First-principles data

Formula & Space group & System & Functional & Remark & Result \\
\hline
(110) Au$_5$Zn$_2$Ga$_2$ surface & C2/m & 7.8 Å thick layer & HSEsol & - & density of states within about 0.2 eV of the Fermi level 0.277 states/eV per atom \\
(10-10) Ti$_5$V$_7$ surface & P-3m1 & 8.6 Å thick layer & HSE12s & - & density of states within about 0.2 eV of the Fermi level 0.971 states/eV per atom \\
YRu$_2$Zn$_2$C & P4/mmm & neutral point defect V$_\text{Y}$, vs. pure elements, 24 atoms/cell & PET-OMAD-S (machine-learned potential) & - & formation energy 4.00 eV \\
LiMgInO3 & Imm2 & - & PBEsol+D3(BJ) & doubtful & hole mass (harmonic mean over directions) 1.148 m_e \\